Calculated properties

cubic CdZrCu4 [F-43m] by PBEsol -> Poisson's ratio (Hill average) 0.294, longitudinal speed of sound in a polycrystal 5.164 km/s, transverse speed of sound in a polycrystal 2.787 km/s, elastic Debye temperature 384.1 K
rhombohedral Ti3Mg2 [R-3m], -0.8% biaxial strain in the (0001) plane by r²SCAN+D3(BJ) -> density of states within about 0.2 eV of the Fermi level 0.994 states/eV per atom, spin polarisation near the Fermi level -4.59 %, largest spin moment on one atom 1.019 μB, energy relative to the unstrained cell 1.182 meV/atom, mean in-plane stress, positive in tension -1.328 GPa
orthorhombic Cu2In4SbPTe4 [C222] by PBEsol -> lowest optical phonon at the zone centre (negative if imaginary) 40.53 cm⁻¹
monoclinic C4SiGe5 [Cm] by GFN1-xTB (tight binding) -> volume 14.4 Å³/atom